First-principles data

Ni₉SnSi₂ (P4/mmm)
functional: HSE
calculated electronic band gap: 0.00 eV

Sr₂Ir₃PtSn₄ (P4̄m2)
functional: r²SCAN
calculated electronic band gap: 0.00 eV